When slip by [001] on (110) in RhAl (Pm-3m) (under 3% compressive strain along the plane's normal, counting the work against that constant stress) is calculated with r²SCAN, the magnitude of the slip vector is 2.979 angstrom.
We ran HSE06-D3(BJ)//r2SCAN+rVV10 on the reaction GeH4(g) → GeH3* + H* (dissociative adsorption) at two neighbouring rebonded atoms at a step's foot (bare Ge and bare Ge) on 2×1-reconstructed Si(001) with rebonded SB steps, otherwise H-terminated (4.73 nm² surface cell) (remark: r2SCAN+rVV10 missed its lab check on barriers) and found that its surface reaction barrier from the adsorbed reactant, E_act is 0.16 eV, its relative energy of the transition state (zero = separated reactants) is -0.25 eV and its reverse barrier is 2.00 eV.
We ran r²SCAN on the bcc Mo Σ9 (114)[1-10] symmetrical tilt grain boundary containing H (interstitial, 2.37 solute atoms/nm²) and found that its nearest-neighbour H–Mo spacing (minimum) is 2.05 angstrom, its Bader charge qB of the H impurity is -0.44 e and its increase in normal expansion over the pure, solute-free grain boundary is 0.05 angstrom.
We ran GGA-PBEsol on wurtzite-type Al0.75Sc0.25N with gadolinium substituted on 8.33% of the cation sites (zero stress, one Al32Sc12Gd4N48 SQS supercell, best unconstrained minimum-energy path found for switching 48 f.u.) (remark: not checked against measurements) and found that its polarisation switching barrier is 61.1 meV per formula unit.
When the reaction MoOCl4 → MoOCl3* + Cl* at a full inhibitor layer of pyridine (bound by pyridine → C5H4N* + ½ H2; 4.5 per nm²) on clean TiN(100) surface (1.78 nm² supercell) is calculated with rev-vdW-DF2//r2SCAN+rVV10 (remark: not checked against measurements; its electronic state is in doubt), the ΔETS (vs. separated reactants) is -1.30 eV and the TS energy on the inhibited surface relative to that on the uninhibited surface, each at its best site is 3.17 eV.
We ran PBE0-D3(BJ)//ωB97X-D3(BJ) on the gas-phase ion-pair formation e⁻ + NbOBr2 → NbOBr⁺ + Br⁻ + e⁻ (remark: not checked against measurements) and found that its thermodynamic threshold energy at 0 K is 8.71 eV.
We ran PBEsol on HSE06 geometries on substitutional C on the O site in ordered Hf0.5Zr0.5O2 (Pc, #7) (polar orthorhombic phase, Hf and Zr in alternate (001) planes, charge +3, spin 1/2, on the O site with 2 Hf and 2 Zr at a mean 2.19 Å, about C1 symmetry, nucleus: O with 2 Zr at 2.12 to 2.30 Å and 2 Hf at 2.12 to 2.33 Å, 2.76 Å from the atom with the most spin) (remark: the sign means little, as η is near 1) and found that its quadrupolar coupling constant χ of oxygen-17 is 0.77 MHz.
We ran scalar-relativistic LDA on an isolated pair of neutral Ti and Y atoms (lowest electronic state found, relative to the separate atoms) (remark: not checked against measurements) and found that its interaction potential at an internuclear distance of 0.6 Å is 845.2 eV, its interaction potential at an internuclear distance of 0.7 Å is 509.1 eV, its interaction potential at an internuclear distance of 0.8 Å is 309.6 eV, its interaction potential at an internuclear distance of 0.9 Å is 188.7 eV, its interaction potential at an internuclear distance of 1 Å is 119.0 eV and its interaction potential at an internuclear distance of 1.1 Å is 74.93 eV.
We ran r²SCAN on an In atom (bonded to 6 O; 3.14 Å from the defect) at interstitial H (charge -1; as a hydroxyl; nearest metals In at 2.4 Å, In at 2.5 Å, In at 2.6 Å, In at 2.9 Å and In at 3.1 Å) in a-In–Ga–Zn–O with cation ratio In:Ga:Zn = 10:1:1 (remark: such values missed their lab check, which had only other elements; a learned potential made the glass; it may ionize in a larger cell; metals trap two of the electrons, and in HSE06 such forms are almost never as stable as charge +1) and found that its ¹¹⁵In quadrupolar coupling constant C_Q is -120 MHz and its quadrupole asymmetry parameter η is 0.36.
When gaseous GeCl3(OAc)⁻ (doublet, anion of: (acetato)trichlorogermane) is calculated with ωB97X-D3(BJ), the maximum Hirshfeld spin population on a single Cl atom is 0.23 and the Hirshfeld spin population on the acetato ligand is 0.04.
We ran optB88-vdW//rev-vdW-DF2 on Co(CO) on CoSi2(111) with Si termination and an O precoverage of 8.1 per nm² (surface cell area 1.12 nm²) (remark: the same calculation in rev-vdW-DF2 missed its lab check on clean surfaces; the surface itself rearranges; the layer rearranges into a lower form than its reference; an adsorbed state may be short-lived; the layer has a lower arrangement that the search missed; the search may have missed a lower arrangement of the layer; may include a further rebuilding of the surface) and found that its ΔE_form (ref. Co(s), CH4(g), H2O(g), H2(g)) is 1.00 eV and its change in adsorbate binding energy from the clean surface (positive = weakened, negative = strengthened) is 0.56 eV.
We ran scalar-relativistic MP2 on an isolated system of one neutral silicon atom and one neutral lutetium atom (lowest-lying state found, unrestricted orbitals) (remark: unlike r2SCAN's) and found that its difference between the numbers of majority- and minority-spin electrons at 2.2 Å is 3.
When an O atom (bonded to 3 In and 1 Zn; 2.94 Å from the defect) at an O vacancy holding two H (charge +2; as one H on metal and a hydroxyl; the missing O was bonded to 2 In and 2 Zn; nearest metals Zn at 1.9 Å, In at 2.0 Å, In at 2.3 Å, Zn at 3.0 Å and Zn at 3.5 Å) in amorphous indium zinc oxide with an atomic In:Zn ratio of 1:2 is calculated with LAK on r2SCAN geometries (remark: such values missed their lab check; a learned potential made the glass), the electric quadrupole coupling constant C_Q of the O-17 nucleus is 2.12 MHz.
We ran r2SCAN+rVV10 on rescaled rev-vdW-DF2 geometries on P in place of one Mo atom 1.1 Å below the Si-terminated tetragonal MoSi2(112) surface (P relaxes off the site) (remark: the same calculation in rev-vdW-DF2 missed its lab check on pure metals) and found that its substitutional incorporation energy (P source: gaseous PH3 minus 3/2 H2, Mo sink: crystalline Mo) is 2.41 eV and its ΔE_seg (this site minus the equivalent site at 5.0 Å depth) is -2.61 eV.
When Y(NH2)3 → Y(NH2)2 + NH2 (gas phase) is calculated with ωB97M-V//ωB97X-D3(BJ) (remark: not checked against measurements), the bond dissociation energy D_0 is 4.25 eV.
We ran r2SCAN on r2SCAN+rVV10 geometries on a free-standing (101) film of 8 cation layers cut from polar orthorhombic (Pca21) ZrO2 (polar axis c, with 3 H2O taken up on each face and 1 × (H⁺ taken off on the positive face and H⁺ added on the negative face) per 37 Å² cell) (remark: not checked against measurements) and found that its γ_surf (mean of both faces, relative to the crystal and free H2O at 0 K) is -0.15 J/m², its excess energy over the bulk monoclinic (P21/c) polymorph and free H2O molecules at 0 K is 6.1 meV per cation, its parent-crystal ΔE vs. bulk monoclinic (P21/c) is 50.0 meV per cation and its H2O adsorption energy per cell relative to the bare film (negative = favorable) is -9.502 eV.
When the gas-phase reaction PH2Me → PH + CH4 is calculated with transition-state theory on CCSD(T)//PBE0-D3(BJ) (remark: not checked against measurements; the products need a change of spin), the log10 of the high-pressure-limit unimolecular rate constant k∞ in s⁻¹ at 200 °C is -14.8, the log10 of the high-pressure-limit unimolecular rate constant k∞ in s⁻¹ at 300 °C is -9.7 and the log10 of the high-pressure-limit unimolecular rate constant k∞ in s⁻¹ at 400 °C is -6.2.
When the gas-phase dissociation RuCp(SiH3)(CO)2 → RuCp(SiH3)(CO) + CO is calculated with B2GP-PLYP-D3(BJ)//ωB97X-D3(BJ) (remark: not checked against measurements), the bond dissociation energy D_0 is 2.03 eV.
We ran a collision-limit estimate on ωB97M-V//PBE0-D3(BJ) with Lindemann falloff on the gas-phase reaction ZnI2 → ZnI + I (remark: not checked against measurements) and found that its decadic logarithm of the maximum rate coefficient in s⁻¹ at 300 °C in 100 Pa of N2 is -16.0.
When one Sn atom on free-standing monolayer h-BN with a six-atom hole (one ring) whose 6 rim atoms each carry one H (at the top of the penetration barrier) is calculated with r2SCAN+rVV10, the E_def(sheet) is 2.31 eV.
When the 6-cation-layer rutile (P42/mnm) TiO2(110) slab in vacuum (surface cell: 2 × 1, adsorbates: none) is calculated with r2SCAN on r2SCAN+rVV10 geometries (remark: not checked against measurements), the γ_surf (mean of both faces) is 0.63 J/m² and the absolute difference in E_vac between the top and bottom surfaces is 0.00 eV.
We ran HSE on Mg on Sr's site in cubic SrTiO3 (Pm-3m) and found that its minimum Mg–O interatomic distance in charge state +2 is 2.15 angstrom, its displacement of Mg from the lattice site in charge state +2 is 0.53 angstrom, its minimum Mg–O interatomic distance in charge state 0 is 2.05 angstrom and its displacement of Mg from the lattice site in charge state 0 is 0.88 angstrom.
We ran r²SCAN on ruthenium aluminide (Pm-3m, #221) (under [111] uniaxial compressive stress) and found that its ε_trans along [1-10] at ε_axial = −0.8% is 0.2 %, its ε_trans along [1-10] at ε_axial = −2% is 0.5 %, its ε_trans along [1-10] at ε_axial = −4% is 1.0 %, its ε_trans along [1-10] at ε_axial = −6% is 1.5 %, its ε_trans along [1-10] at ε_axial = −8% is 2.0 % and its ε_trans along [1-10] at ε_axial = −10% is 2.5 %.
When the reaction Ru(cyclo[C(CHCH3)CHCHCHCH])(dmpd)* → Ru(dmpd)* + cyclo[C(CHCH3)CHCHCHCH]* on Ru(10-11) (dmpd: 2,4-dimethylpentadienyl) is calculated with harmonic transition-state theory on r2SCAN+rVV10//rev-vdW-DF2 (remark: the same calculation in rev-vdW-DF2 missed its lab check on barriers; close to its periodic image, so may depend on the cell's size; the barrier may be too low, as DFT didn't follow the whole path; the saddle is mainly another motion than the bond's breaking), the log₁₀ of the forward rate constant kf (s⁻¹) at 200 °C is 9.3, the log₁₀ of the forward rate constant kf (s⁻¹) at 300 °C is 9.8 and the log₁₀ of the forward rate constant kf (s⁻¹) at 400 °C is 10.2.